First-principles data

HfZrBr₆Cl₂ [P1] was studied in PBE0 (remark: doubtful: it includes the strain energy of another functional's geometry), where its energy of mixing ΔE_mix (reference states: HfZrCl₈ and HfZrBr₈, both in space group P2) equals 0.124 meV per atom. Within PBE+D3(BJ), HfZrBr₂Cl₆ [P1] is found to have an energy of mixing ΔE_mix (reference states: HfZrCl₈ and HfZrBr₈, both in space group P2) of 1.226 meV per atom.